Computed values

Compound & Space group & System & Method & Result \\
\hline
Li₂NaPS₄ & #121 & temperature: 300 & Boltzmann equation in PET-MAD, on a structure that the potential relaxed and DFT didn't & coherence (tunnelling) conductivity normalised to total κ_L at 300 K (BTE, MLIP force constants) 20 %; fractional four-phonon scattering rate Γ_4/Γ_tot of heat-carrying phonons at 300 K from the Boltzmann transport equation (BTE) using an ML interatomic potential 28 %; phonon mean free path at 50% cumulative lattice thermal conductivity at 300 K (BTE, machine-learning potential) 4.0 nm \\
NiIrBe2 & Fm-3m & - & PBEsol & phonon-limited electrical resistivity at 300 K in the lowest-resistivity direction 3.31 micro-ohm cm; resistivity anisotropy ρ_max/ρ_min 1.00; phonon-limited electrical resistivity at 77 K from the Ziman formula 0.41 micro-ohm cm; phonon-limited (1/ρ)(dρ/dT) at T = 300 K 0.42 % per K; Drude transport lifetime τ_tr at T = 300 K 30.1 fs; unscreened plasma energy ħω_p calculated with the PBEsol functional 7.01 eV \\
LiYS2 & R-3m & - & r2SCAN, of the electrons alone, at long wavelengths & optical index n 2.301; birefringence 0.193 \\
Ca4Pd3H9 & Immm & - & r2SCAN+rVV10, from the Fermi surface & average plasma frequency 4.22 eV \\
TiAg₂OF₄ & #62 & - & r2SCAN+rVV10 & net magnetic moment μ 0.00 μB per atom \\
HfSeCl₂ & #71 & - & r2SCAN+D4 & net magnetic moment μ 0.00 μB per atom \\
Cd₇NiLu & #63 & - & a learned potential, quasi-harmonic to first order, on a structure that the potential relaxed and DFT didn't & average linear thermal expansion coefficient at 300 K (machine-learning potential) 21.7 ppm/K; thermodynamic Grüneisen parameter at 300 K computed with a machine-learned interatomic potential 2.27; thermal pressure coefficient αK_T at 300 K (MLIP) 4.61 MPa/K; α_a(300 K) from a machine-learned interatomic potential 14.0 ppm/K; coefficient of thermal expansion in the b direction at 300 K calculated with a machine learning interatomic potential 27.2 ppm/K; α_c (300 K, MLIP) 24.1 ppm/K \\
AuBa₃ & #164 & - & r2SCAN & theoretical density 4.63 g/cc; cohesive energy (E_coh) 2.78 eV/atom \\
LiSiSb & #216 & - & r2SCAN, from the optical spectrum & conduction-electron plasma energy 4.51 eV \\
antiperovskite SnMn₃N & - & - & r2SCAN & √⟨v_F²⟩ 3.65 10⁵ m/s \\
Ni₂CsSb₂ & #12 & - & r2SCAN & bulk resistivity at room temperature 61.0 micro-ohm cm \\
YSI & Pmmn & - & r2SCAN+rVV10 & electron band mass 1.33 mₑ \\